First-principles data

## monoclinic HfO2, Al-Zr pair (Al_Hf–Zr_Hf), charge 0, spin 1/2, about C1 symmetry, nucleus: O with 1 Al at 1.85 Å and 2 Hf at 2.04 to 2.13 Å, 2.65 Å from the atom with the most spin
PBEsol on HSE06 geometries results
remark: a lower, rearranged state exists
¹⁷O A_iso: -6.69 MHz
¹⁷O anisotropic hfi parameter (A∥ − a)/2: -12.5 MHz
¹⁷O quadrupole coupling constant: -0.87 MHz
Voronoi atomic spin population ρ: 0.080 electrons

## monoclinic ZrO2 in P21/c, Ge on Zr's site next to interstitial F, charge 0, spin 1/2, about C1 symmetry, nucleus: O with 3 Zr at 2.06 to 2.14 Å, 2.49 Å from the atom with the most spin
r2SCAN on HSE06 geometries results
remark: a lower, rearranged state exists; in a test radical the isotropic part was over 25% off the all-electron value
¹⁷O A_iso: -8.96 MHz
¹⁷O anisotropic hfi parameter (A∥ − a)/2: -7.54 MHz

## alpha-Al2O3 in R-3c, C on O's site next to Y on Al's site, charge +3, spin 1/2, about C1 symmetry, nucleus: O with 1 C at 1.40 Å and 3 Al at 1.94 to 2.11 Å, 1.4 Å from the atom with the most spin
PBEsol on HSE06 geometries results
¹⁷O A_iso: -4.50 MHz
¹⁷O anisotropic hfi parameter (A∥ − a)/2: -15.6 MHz
¹⁷O quadrupole coupling constant: -7.05 MHz
Voronoi atomic spin population ρ: 0.088 electrons

## HfZrO4 in Pc, W-vacancy pair (W_Hf–V_O), polar orthorhombic phase, Hf and Zr in alternate (001) planes, charge +3, spin 1/2, on the O site with 2 Hf and 2 Zr at a mean 2.19 Å, about C1 symmetry, nucleus: O with 1 W at 1.95 Å, 2 Zr at 2.12 to 2.32 Å and 1 Hf at 2.64 Å, 1.95 Å from the atom with the most spin
DD-PBE0 on HSE06 geometries results
¹⁷O A_iso: 0.73 MHz
¹⁷O anisotropic hfi parameter (A∥ − a)/2: -7.68 MHz
¹⁷O quadrupole coupling constant: 2.13 MHz
Voronoi atomic spin population ρ: 0.055 electrons